Calculated properties

Q: What does r²SCAN give for the zirconium selenide Zr2Se (Pnma, no. 62)?
A: The net magnetization is 0.0 μB/atom.

Q: What does r²SCAN give for the uranium copper silicide UCu4Si2 (Cmmm, no. 65)?
A: The net magnetization is 0.0 μB/atom.

Task: estimate the r2SCAN+rVV10 result for Ca2PtN2 (I4/mmm).
Answer: net magnetization 0.0 μB/atom

Q: What does r²SCAN give for the lanthanum platinum nitride La6Pt2N (P21/c, no. 14)?
A: The net magnetization is 0.0 μB/atom.

Task: estimate the HSE06+D3 result for C2S2F4 (Pbca, no. 61).
Answer: net magnetization 0.0 μB/atom

Task: estimate the r²SCAN result for Li3Rh2Ga intermetallic (Fddd, no. 70).
Answer: net magnetization 0.0 μB/atom

Q: What does PBEsol give for TiW7 intermetallic (Im-3m, no. 229)?
A: The net magnetization is 0.0 μB/atom.

Task: estimate the r2SCAN+U result for KMn5Se6O18 (C2/c, no. 15).
Answer: net magnetization 0.0 μB/atom

Task: estimate the r2SCAN+rVV10 result for Hf4BN3 (I4/mmm).
Answer: net magnetization 0.0 μB/atom

Q: What does r2SCAN+rVV10 give for BaHg2Bi (Fm-3m)?
A: The net magnetization is 0.0 μB/atom.

Task: estimate the HSE06 result for UNa2GeO6 (P42/m, no. 84).
Answer: net magnetization 0.0 μB/atom

Task: estimate the r²SCAN result for the manganese indium germanide Mn2In2Ge (P-3m1, no. 164).
Answer: net magnetization 0.0 μB/atom